| formula | space group | method | formation energy [eV per atom] |
|---|---|---|---|
| Ru2SiP | Pmc2_1, No. 26 | DFT (PBEsol) | -0.67 |